| Compound | Space group | Case | Functional | Shear modulus (Hill average) [GPa] | Young's modulus (Hill average) [GPa] | Poisson's ratio (Hill average) | Longitudinal speed of sound in a polycrystal [km/s] | Transverse speed of sound in a polycrystal [km/s] | Elastic Debye temperature [K] |
|---|---|---|---|---|---|---|---|---|---|
| Ga3PAs2 | Imm2 | on the lattice of In3PAs2 | GFN1-xTB (tight binding) | 24.04 | 55.53 | 0.155 | 3.874 | 2.476 | 268.3 |